| compound | space group | case | functional | remark | result |
|---|---|---|---|---|---|
| In3 Mn1 Ni2 | P4/mmm, No. 123 | under 4.5 GPa pressure | PET-OMat-S (machine-learned potential) | - | cell volume per atom 15 Å^3/atom |
| InGa4P5 | Cm | - | HSE | - | calculated minimum direct energy gap 2.373 eV |
| Cr7 Ge1 | Pm-3, No. 200 | under biaxial strain of +1% in the (111) plane | HISS | - | cell volume per atom 11 Å^3/atom |
| Pt2Pb5 | R-3m | - | r²SCAN | - | bulk modulus B 67 GPa |
| Co1 Li1 Sn1 Ti1 | F-43m, No. 216 | fixed LiTiRhSn cell | r²SCAN | - | VRH shear modulus G 51.78 GPa; aggregate Young's modulus Y (VRH) 117.5 GPa; elastic stiffness coefficient c11 117.1 GPa; elastic stiffness coefficient c12 21.71 GPa; elastic stiffness coefficient c44 54.71 GPa |
| CoNi3 | Pmmn | - | SevenNet-l3i5 (machine-learned potential) | - | bulk modulus B 218 GPa |
| Pd6 Sc1 Ti1 | P4/mmm, No. 123 | under biaxial strain of +1% in the (001) plane | r²SCAN | - | strain energy per atom 1.476 meV per atom; average in-plane stress (σxx + σyy)/2 (tensile > 0) 1.793 GPa |
| Al2 Ba1 O8 Zr2 | P-3, No. 147 | - | revPBE0 | - | calculated minimum direct energy gap 6.962 eV |
| BST50 | R3m, No. 160 | - | BEEF-vdW | doubtful | orientationally averaged effective hole mass (harmonic average) 1.503 m₀ |
| Co1 Hf5 | Cmmm, No. 65 | - | HSE | - | cell volume per atom 20 Å^3/atom |
| As1 Ga5 N4 | R3m, No. 160 | - | r²SCAN | - | calculated density 5.976 g cm⁻³; ⟨dNN⟩ 1.994 Å; length of lattice vector a 3.326 Å; lattice constant c 41.72 Å; mean bond length between the As site and its 4 nearest neighbours 2.331 Å |
| Ir1 Sb1 | P6_3/mmc, No. 194 | - | TM | - | calculated band gap Eg 0.0 eV |
| Cs2PbCrCl6 | Fm-3m | no spin | DFT-LDA | - | mean density of states in a window of roughly ±0.4 eV centred on EF 0.903 states/eV per atom |
| Ag1 Co2 Ge4 | R-3m, No. 166 | - | GGA-PBEsol | - | bulk modulus B 119 GPa |
| Bi3 La6 P1 Se2 | C2/m, No. 12 | - | GGA-PBEsol | - | minimum optical phonon frequency ω_min at the Γ point (imaginary modes negative) 44.44 cm⁻¹ |
| Co3 Ge1 Mn2 | P6_3/mmc, No. 194 | - | SevenNet-0 (machine-learned potential) | - | formation energy per atom -0.1 eV atom⁻¹ |
| Co1 Mn1 Ni6 | Pmm2, No. 25 | +1.5% strain applied along the [001] axis | DFT-LDA | - | mean density of states in a window of roughly ±0.2 eV centred on EF 1.133 states/eV per atom; degree of spin polarisation around EF -60.64 %; largest local magnetic moment (spin contribution) 3.282 μ_B |
| Hf4Fe3Pt | P4/mmm | - | HSE | - | formation energy per atom -0.1 eV atom⁻¹ |
| As1 O16 P2 Sb1 Sc4 | Immm, No. 71 | -2.4% strain applied along the [010] axis | HSE | - | calculated band gap Eg 2.7 eV |
| MgLa4Ag2Zn | R-3m | - | PBEsol+SOC | - | calculated band gap Eg 0.0 eV |
| C2H4P4 | Cc, No. 9 | under 3 GPa pressure | r²SCAN+D3(BJ) | - | CBM effective mass 0.53 m₀ |
| F1 Mg6 N1 Si2 | Fm-3m, No. 225 | under biaxial strain of +1.6% in the (111) plane | GGA-PBEsol | - | cell volume per atom 16 Å^3/atom |
| Hg3 S1 Te3 Zn1 | R3m, No. 160 | - | evGW@r²SCAN | - | calculated minimum direct energy gap 0.366 eV |
| Hf1 N5 Y4 | I4/m, No. 87 | - | GGA-PBEsol | - | formation energy per atom -1.9 eV atom⁻¹ |